DFT results

r2SCAN meta-GGA predicts that Sr2Pd3Au4 in Fmmm has a unscreened plasma energy of free electrons of 3.92 eV, a least unscreened plasma energy over polarisations of 3.37 eV, a lowest plasmon of 22.34 eV, a plasmonic quality −ε1/ε2 at 633 nm of 0.12, a sunlight absorbed by an opaque piece of 44 % and a daylight through a 10 nm film of 26 %. r2SCAN meta-GGA predicts that tetragonal TaNiPd₆ in I4/mmm has a width of hyperbolic range of 0.00 eV and a mean interband ε2 from 800 to 2500 nm of 51. HSE06 hybrid DFT gives monoclinic Na₂Ge₃P₃ in C2/m a computed band gap of 1.7 eV. r2SCAN meta-GGA predicts that tetragonal GdYCu₂O₂Se₂ in P4mm has an electron mass (in the ab plane) of 0.27 m_e and an electron mass (along c) of 0.44 m_e.